At the r²SCAN on HSE06 geometries level, a nitrogen dopant on an oxygen site adjacent to a tin dopant on a hafnium site in monoclinic HfO2 in No. 14 (charge 0, spin 1/2, on the O site with 3 Hf at a mean 2.08 Å, about C1 symmetry, nucleus: O with 3 Hf at 2.04 to 2.15 Å, 2.75 Å from the atom with the most spin) (remark: this charge is never the stable one) shows an electric quadrupole interaction constant eQV_zz/h of O-17 of 0.85 MHz and an integrated spin magnetization in the atom's Voronoi volume of 0.041 electrons.